Computed values

A neutral phosphorus-site vacancy in N2PZr4 (space group Cmcm, orthorhombic) (28-atom cell) was studied in GGA-PBEsol, where its DOS within ~0.4 eV of E_F equals 0.487 states/eV per atom.
The (100) facet of Ag2HgSe4Si (space group I-42m, tetragonal) (14.6 Å film) was studied in HISS, where its calculated energy band gap equals 1.47 eV.
Within HISS, an oxygen substitutional on nitrogen (site 2 of 4) in N7NbTi4Zr2 (space group R-3m, rhombohedral) (14.3% O) is found to have a DOS within ~0.4 eV of E_F of 0.312 states/eV per atom.
Ta2W (space group I4/mmm, tetragonal) was studied in GGA-PBEsol, where its cell volume per atom equals 16.9 Å³ per atom.
AgBa2Sb4Zn3 (space group P-4m2, tetragonal) was studied in MS-B86bl (remark: doubtful), where its DOS within ~0.4 eV of E_F equals 0.279 states/eV per atom.
A copper substitutional on nickel (site 2 of 7) in Ge4Ni7Pd (space group Pm, monoclinic) (1 in 14) was studied in r²SCAN+rVV10, where its energy of substitution equals 0.58 eV.
Within GGA-PBEsol, the (100) facet of Co3Pt4W2 (space group C2/m, monoclinic) (12.1 Å film) is found to have a calculated energy band gap of 0.00 eV.
The (001) facet of Co8In (space group I4/mmm, tetragonal) (5.3 Å film) was studied in r²SCAN, where its net magnetization equals 1.65 μB/atom.
Within r²SCAN+SOC, CaPRh (space group P213, cubic) is found to have a DOS within ~0.4 eV of E_F of 0.284 states/eV per atom.
The (11-20) facet of CaN2Sn (space group R-3m, rhombohedral) (13.2 Å film) was studied in r²SCAN, where its mean distance to the closest neighbouring atom equals 2.242 angstrom, its height difference between the highest and lowest nuclei in the film equals 11.90 angstrom and its minimum nearest-neighbour distance equals 2.121 angstrom.
Within HSE06+D3(BJ), a lead substitutional on germanium in orthorhombic CuGeO3 (1 in 8) (remark: not the ground state; doubtful: it includes the strain energy of another functional's geometry) is found to have an energy of substitution of 3.99 eV.
A neutral cobalt-site vacancy in CoNbTe2 (space group P3m1, trigonal) (36-atom cell, from the pure elements) was studied in MACE-MPA-0 (machine-learned potential) (remark: doubtful: it includes the strain energy of another functional's geometry), where its E_form equals 0.25 eV.
6H-BaFeO3 was studied in GGA-PBEsol, where its DOS within ~0.4 eV of E_F equals 0.259 states/eV per atom, its near-E_F spin polarization equals -55.00 % and its largest single-site spin moment (m_max) equals 3.416 Bohr magnetons.
GeO3Zn (space group Pnma, orthorhombic) was studied in r²SCAN+D3(BJ)-ATM, where its calculated largest energy gap near the Fermi level equals 2.824 eV and its calculated electronic gap between occupied and empty levels equals 2.824 eV.
Within GGA-PBEsol, a germanium substitutional on aluminum in AlH6IO4 (space group C2/c, monoclinic) (1 in 4) is found to have a net spin magnetization integrated over the cell of 1 Bohr magnetons and a largest single-site spin moment (m_max) of 0.252 Bohr magnetons.
Within DFT-LDA, the (010) facet of Bi2O3 (space group Pbcn, orthorhombic) (10.4 Å film) (remark: doubtful: it includes the strain energy of another functional's geometry) is found to have a surface energy per unit area of 0.37 J m-2.
Ca2CuP2Pd (space group P-6m2, hexagonal) was studied in HSE (remark: doubtful), where its DOS within ~0.4 eV of E_F equals 0.178 states/eV per atom.
Within HSE, AlC3Mg2Nb6 (space group Cm, monoclinic) is found to have a calculated energy band gap of 0.00 eV.
The (100) facet of Cl3KMn (space group P4/mbm, tetragonal) (10.3 Å film) was studied in r²SCAN (remark: not the ground state), where its surface energy per unit area equals 0.23 J m-2.
Co5MoTi6 (space group Immm, orthorhombic) was studied in GGA-PBEsol, where its lowest Γ-point phonon frequency excluding acoustic modes (imaginary reported as negative) equals 137.3 cm^-1.
Hf2N5NbZr2 (space group Imm2, orthorhombic) was studied in PET-OMAD-S (machine-learned potential), where its G_VRH equals 136.4 GPa, its isotropic Young's modulus in the Voigt–Reuss–Hill (VRH) scheme equals 348.1 GPa, its Poisson's ratio (Hill) equals 0.276, its longitudinal sound velocity v_l (polycrystalline) equals 6.553 km/s, its polycrystalline transverse sound velocity equals 3.647 km/s and its Debye characteristic temperature from elastic data equals 537.7 K.
A (001) slab of Mo2NbV6 (about 9 Å thick (on the ordered crystal's own axes)) was studied in GGA-PBEsol, where its vacuum work function equals 3.78 eV.
Within HISS, Cu3Pt4 (space group I4/mmm, tetragonal) is found to have a DOS within ~0.2 eV of E_F of 0.408 states/eV per atom.
Within GGA-PBEsol, the (001) facet of InSn2 (space group I4/mmm, tetragonal) (14.7 Å film) is found to have a calculated energy band gap of 0.00 eV.
Within r²SCAN, AlCu2Ni (space group Cm, monoclinic) is found to have a unit-cell edge length a of 4.545 angstrom, a length of lattice vector b of 2.624 angstrom and a c-axis length of 8.153 angstrom.
Within GGA-PBEsol, a neutral cobalt-on-zirconium antisite defect in Co3Sc2Zr (space group P-3m1, trigonal) (36-atom cell) is found to have a DOS within ~0.4 eV of E_F of 0.675 states/eV per atom, a near-E_F spin polarization of -0.09 %, a net spin magnetization integrated over the cell of 8.853 Bohr magnetons and a largest single-site spin moment (m_max) of 1.636 Bohr magnetons.
The (110) facet of H6IrNaPb (space group F-43m, cubic) (7.8 Å film) was studied in HISS, where its conduction band minimum below the vacuum level equals 2.56 eV.
A neutral silver-on-gold antisite defect (next to 3 Ag, 4 Au and 5 Zn) in Ag4Au5Zn4 (space group P-1, triclinic) (26-atom cell, from the pure elements) was studied in vdW-DF3-opt1 (remark: doubtful: it includes the strain energy of another functional's geometry), where its E_form equals 0.21 eV.
FeSSe (space group P21/c, monoclinic) was studied in PET-OMat-S (machine-learned potential), where its lowest Γ-point phonon frequency excluding acoustic modes (imaginary reported as negative) equals 140.2 cm^-1.
Within HSE, a zirconium substitutional on bismuth (site 2 of 2) in a sheet of Bi4GeSnTe8 (1 in 8) is found to have an energy of substitution of -1.46 eV.
Within r²SCAN+SOC, a palladium substitutional on copper in orthorhombic CuO2Sr (1 in 8) is found to have a DOS within ~0.4 eV of E_F of 0.176 states/eV per atom.
Within r²SCAN+SOC, the (100) facet of Sn2YZn (space group P4/nmm, tetragonal) (8.6 Å film) is found to have a calculated energy band gap of 0.00 eV.